Formula	Symmetry	Case	Method	Remark	Result
Ge	-	substitutional arsenic paired with substitutional bismuth, total magnetic moment 0 μB for q = +2 and 1 μB for q = +1	HISS	one charge is never the lowest (negative U); the pair isn't bound at some charges; from an extrapolated curve; such values missed their lab check	relaxation energy (charge +1, from the geometry of charge +2) 0.11 eV; Huang Rhys factor (charge +1, from the geometry of charge +2) 10
wurtzite AlN	P63mc	Si on Al's site next to a vacancy of N, net spin 1 μB at charge +3 and 0 μB at charge +2, in a metastable form at charge +3	HSE06	one charge is never the lowest (negative U); the pair isn't bound at some charges; such values missed their lab check	relaxation energy (charge +3, from the geometry of charge +2) 1.09 eV; Huang Rhys factor (charge +3, from the geometry of charge +2) 29; effective phonon energy (charge +3, along the +3/+2 configuration coordinate) 32 meV; relaxation energy (charge +2, from the geometry of charge +3) 1.20 eV; Huang Rhys factor (charge +2, from the geometry of charge +3) 29; effective phonon energy (charge +2, along the +3/+2 configuration coordinate) 37 meV
beta-Si3N4	-	carbon dopant on a silicon site paired with a carbon dopant on a silicon site, net spin moment: 1 μB for charge +1, 0 μB for charge 0, metastable defect configuration for charge +1	r2SCAN	the pair isn't bound at some charges; from an extrapolated curve; such values missed their lab check	relaxation energy (charge +1, from the geometry of charge 0) 0.57 eV; Huang Rhys factor (charge +1, from the geometry of charge 0) 8.3
4H-SiC	#186	silicon vacancy paired with fluorine in an interstitial position, Si(h) site, total magnetization 0 μ_B (q = +1) and 1 μ_B (q = 0)	DD-r2SCAN	the same atoms are lower as another defect; the spin is unsure; such values missed their lab check	relaxation energy (charge +1, from the geometry of charge 0) 0.29 eV; Huang Rhys factor (charge +1, from the geometry of charge 0) 5.8; effective phonon energy (charge +1, along the +1/0 configuration coordinate) 40 meV; relaxation energy (charge 0, from the geometry of charge +1) 0.39 eV; Huang Rhys factor (charge 0, from the geometry of charge +1) 7.8; effective phonon energy (charge 0, along the +1/0 configuration coordinate) 42 meV
bixbyite In2O3	-	magnesium dopant on an indium site paired with an indium vacancy, at In sites with 6 O neighbors (average 2.18 Å) and 6 O neighbors (average 2.19 Å), spin moment 3 μB in the +1 charge state and 2 μB in the 0 charge state	r2SCAN	the same atoms are lower as another defect; such values missed their lab check	relaxation energy (charge +1, from the geometry of charge 0) 0.38 eV; Huang Rhys factor (charge +1, from the geometry of charge 0) 8.9; effective phonon energy (charge +1, along the +1/0 configuration coordinate) 28 meV; relaxation energy (charge 0, from the geometry of charge +1) 0.44 eV; Huang Rhys factor (charge 0, from the geometry of charge +1) 10; effective phonon energy (charge 0, along the +1/0 configuration coordinate) 31 meV
ordered Hf0.5Zr0.5O2	#7	oxygen vacancy paired with a zirconium vacancy, O site, 2 Hf + 1 Zr neighbours at a mean 2.11 Å, net moment 1 μB at charge +1 and 0 μB at charge 0, metastable form at charge 0	HISS	such values missed their lab check	relaxation energy (charge +1, from the geometry of charge 0) 1.67 eV; Huang Rhys factor (charge +1, from the geometry of charge 0) 40; effective phonon energy (charge +1, along the +1/0 configuration coordinate) 38 meV; relaxation energy (charge 0, from the geometry of charge +1) 1.72 eV; Huang Rhys factor (charge 0, from the geometry of charge +1) 39; effective phonon energy (charge 0, along the +1/0 configuration coordinate) 41 meV
cubic Y2O3	#206	yttrium vacancy, on Y bonded to 6 O at 2.28 Å on average, magnetization 1 μB per cell at charge -2 and 0 μB per cell at charge -3	r2SCAN	one charge is never the lowest (negative U); such values missed their lab check	relaxation energy (charge -2, from the geometry of charge -3) 0.44 eV; Huang Rhys factor (charge -2, from the geometry of charge -3) 9.4; effective phonon energy (charge -2, along the -2/-3 configuration coordinate) 27 meV; relaxation energy (charge -3, from the geometry of charge -2) 0.98 eV; Huang Rhys factor (charge -3, from the geometry of charge -2) 22; effective phonon energy (charge -3, along the -2/-3 configuration coordinate) 38 meV
α-Al2O3	R-3c	interstitial Mo, net spin 2 μB at charge +4 and 3 μB at charge +3	DD-r2SCAN	the same atoms are lower as another defect; an unsure charge correction; such values missed their lab check	relaxation energy (charge +4, from the geometry of charge +3) 1.20 eV; Huang Rhys factor (charge +4, from the geometry of charge +3) 13; effective phonon energy (charge +4, along the +4/+3 configuration coordinate) 82 meV; relaxation energy (charge +3, from the geometry of charge +4) 1.24 eV; Huang Rhys factor (charge +3, from the geometry of charge +4) 14; effective phonon energy (charge +3, along the +4/+3 configuration coordinate) 83 meV
tetragonal SrTiO3	I4/mcm	Hg on Ti's site, net spin 0 μB at charge +2 and 1 μB at charge +1	HISS	one charge is never the lowest (negative U); depends on the cell's size; may include a distortion of the host itself; such values missed their lab check	relaxation energy (charge +2, from the geometry of charge +1) 1.26 eV; Huang Rhys factor (charge +2, from the geometry of charge +1) 22; effective phonon energy (charge +2, along the +2/+1 configuration coordinate) 51 meV; relaxation energy (charge +1, from the geometry of charge +2) 1.42 eV; Huang Rhys factor (charge +1, from the geometry of charge +2) 24; effective phonon energy (charge +1, along the +2/+1 configuration coordinate) 54 meV
cubic BAs	#216	argon in an interstitial position	DD-RSH-CAM	the carriers may be the host's own; a lower state may be missing; not converged with the cell's size; unreliable, as a larger cell changes the relaxation energy greatly; this method missed its lab check on levels	relaxation energy (electron capture at charge +1) 0.23 eV; mean phonon energy (electron capture at charge +1) 45 meV
Si	-	substitutional gold paired with substitutional selenium, total magnetic moment 2 μB for q = +1 and 1 μB for q = 0	HSE06	the spin is unsure; such values missed their lab check	relaxation energy (charge +1, from the geometry of charge 0) 0.17 eV; Huang Rhys factor (charge +1, from the geometry of charge 0) 11; effective phonon energy (charge +1, along the +1/0 configuration coordinate) 15 meV; relaxation energy (charge 0, from the geometry of charge +1) 0.15 eV; Huang Rhys factor (charge 0, from the geometry of charge +1) 11; effective phonon energy (charge 0, along the +1/0 configuration coordinate) 14 meV
alpha-quartz SiO2	P3221	S on O's site next to Zr on Si's site, net spin 0 μB at charge +2 and 1 μB at charge +1, in a metastable form at charge +2	r2SCAN	it has rearranged away from the named sites; from an extrapolated curve; such values missed their lab check	relaxation energy (charge +2, from the geometry of charge +1) 1.62 eV
monoclinic ZrO2	-	nitrogen dopant on an oxygen site, 3-fold Zr-coordinated O site, mean distance 2.09 Å, total magnetic moment 0 μB for q = +3 and 1 μB for q = +2, metastable configuration for q = +2	DD-r2SCAN	one charge is never the lowest (negative U); the spin is unsure; a lower electronic state was found; such values missed their lab check	relaxation energy (charge +3, from the geometry of charge +2) 2.00 eV; relaxation energy (charge +2, from the geometry of charge +3) 3.78 eV
zinc-blende Si0.5Ge0.5	-	silicon vacancy paired with oxygen in an interstitial position, ordered alloy, total magnetic moment 0 μB for q = 0 and 1 μB for q = -1	HSE06	the same atoms are lower as another defect; such values missed their lab check	relaxation energy (charge 0, from the geometry of charge -1) 0.12 eV; Huang Rhys factor (charge 0, from the geometry of charge -1) 9.6; effective phonon energy (charge 0, along the 0/-1 configuration coordinate) 13 meV; relaxation energy (charge -1, from the geometry of charge 0) 0.14 eV; Huang Rhys factor (charge -1, from the geometry of charge 0) 10; effective phonon energy (charge -1, along the 0/-1 configuration coordinate) 13 meV
ZnGaInO4	#10	gallium antisite on the zinc site paired with a tungsten dopant on an indium site, ordered cation arrangement, at the In site with 6 O nearest neighbours, mean distance 2.19 Å, net magnetization 1 μB in charge state +3 and 2 μB in charge state +2	r2SCAN	the pair isn't bound at some charges; from an extrapolated curve; such values missed their lab check	relaxation energy (charge +2, from the geometry of charge +3) 0.74 eV; Huang Rhys factor (charge +2, from the geometry of charge +3) 17
GaP	-	platinum dopant on a gallium site, total magnetic moment 0 μB for q = -1 and 1 μB for q = -2	r2SCAN	the spin is unsure; a lower electronic state was found; such values missed their lab check	relaxation energy (charge -1, from the geometry of charge -2) 0.25 eV; Huang Rhys factor (charge -1, from the geometry of charge -2) 18; effective phonon energy (charge -1, along the -1/-2 configuration coordinate) 13 meV; relaxation energy (charge -2, from the geometry of charge -1) 0.19 eV; Huang Rhys factor (charge -2, from the geometry of charge -1) 16; effective phonon energy (charge -2, along the -1/-2 configuration coordinate) 10 meV
MgO	-	mercury dopant on a magnesium site, total magnetic moment 2 μB for q = +2 and 1 μB for q = +1	r2SCAN	one charge would lose its carrier to a band; from an extrapolated curve; such values missed their lab check	relaxation energy (charge +2, from the geometry of charge +1) 0.76 eV; Huang Rhys factor (charge +2, from the geometry of charge +1) 11
monoclinic HfO2	#14	barium dopant on a hafnium site paired with an oxygen vacancy, on O bonded to 3 Hf at 2.08 Å on average, magnetization 0 μB per cell at charge 0 and 1 μB per cell at charge -1	HSE06	from an extrapolated curve; such values missed their lab check	relaxation energy (charge -1, from the geometry of charge 0) 1.36 eV; Huang Rhys factor (charge -1, from the geometry of charge 0) 47
β-Ga2O3	-	nitrogen dopant on an oxygen site paired with an oxygen vacancy, at O sites with 3 Ga neighbors (average 1.91 Å) and 4 Ga neighbors (average 2.01 Å), spin moment 0 μB in the +1 charge state and 1 μB in the 0 charge state, with the +1 charge state in a metastable structure	DD-r2SCAN	one charge is never the lowest (negative U); from an extrapolated curve; such values missed their lab check	relaxation energy (charge 0, from the geometry of charge +1) 2.47 eV
anatase (TiO2)	-	nitrogen dopant on an oxygen site, net spin moment: 1 μB for charge +6, 0 μB for charge +5, metastable defect configuration for charge +5	DD-r2SCAN	it has rearranged away from the named sites; one charge is never the lowest (negative U); an unsure charge correction; such values missed their lab check	relaxation energy (charge +6, from the geometry of charge +5) 1.66 eV; Huang Rhys factor (charge +6, from the geometry of charge +5) 43; effective phonon energy (charge +6, along the +6/+5 configuration coordinate) 35 meV; relaxation energy (charge +5, from the geometry of charge +6) 1.86 eV; Huang Rhys factor (charge +5, from the geometry of charge +6) 40; effective phonon energy (charge +5, along the +6/+5 configuration coordinate) 43 meV
ZnO	-	gold dopant on a zinc site, total magnetic moment 1 μB for q = +2 and 0 μB for q = +1	HSE06	such values missed their lab check	relaxation energy (charge +2, from the geometry of charge +1) 0.58 eV; Huang Rhys factor (charge +2, from the geometry of charge +1) 18; effective phonon energy (charge +2, along the +2/+1 configuration coordinate) 25 meV; relaxation energy (charge +1, from the geometry of charge +2) 0.67 eV; Huang Rhys factor (charge +1, from the geometry of charge +2) 20; effective phonon energy (charge +1, along the +2/+1 configuration coordinate) 28 meV
GaN	-	aluminum dopant on a gallium site paired with a nitrogen vacancy, total magnetic moment 1 μB for q = +2 and 0 μB for q = +1	DD-r2SCAN	one charge is never the lowest (negative U); the pair isn't bound at some charges; such values missed their lab check	relaxation energy (charge +2, from the geometry of charge +1) 0.87 eV; Huang Rhys factor (charge +2, from the geometry of charge +1) 33; effective phonon energy (charge +2, along the +2/+1 configuration coordinate) 23 meV; relaxation energy (charge +1, from the geometry of charge +2) 0.98 eV; Huang Rhys factor (charge +1, from the geometry of charge +2) 33; effective phonon energy (charge +1, along the +2/+1 configuration coordinate) 26 meV
diamond (C)	-	substitutional tin paired with hydrogen in an interstitial position, total magnetic moment 1 μB for q = 0 and 0 μB for q = -1	HISS	the pair isn't bound at some charges; such values missed their lab check	relaxation energy (charge 0, from the geometry of charge -1) 0.33 eV; Huang Rhys factor (charge 0, from the geometry of charge -1) 5.8; effective phonon energy (charge 0, along the 0/-1 configuration coordinate) 56 meV; relaxation energy (charge -1, from the geometry of charge 0) 0.36 eV; Huang Rhys factor (charge -1, from the geometry of charge 0) 5.7; effective phonon energy (charge -1, along the 0/-1 configuration coordinate) 63 meV
ZnSe	-	gold dopant on a zinc site, total magnetic moment 1 μB for q = 0 and 0 μB for q = -1	HISS	such values missed their lab check	relaxation energy (charge 0, from the geometry of charge -1) 0.23 eV; Huang Rhys factor (charge 0, from the geometry of charge -1) 16; effective phonon energy (charge 0, along the 0/-1 configuration coordinate) 13 meV; relaxation energy (charge -1, from the geometry of charge 0) 0.26 eV; Huang Rhys factor (charge -1, from the geometry of charge 0) 16; effective phonon energy (charge -1, along the 0/-1 configuration coordinate) 14 meV
hexagonal La2O3	P-3m1	Fe on La's site, net spin 7 μB at charge +2 and 6 μB at charge +1	HSE06	from an extrapolated curve; such values missed their lab check	relaxation energy (charge +2, from the geometry of charge +1) 1.04 eV